Simulation summary

[r2SCAN] dipotassium hexafluoronickelate (K2NiF6) [Fm-3m, #225]: net magnetic moment = 0.00 μB per atom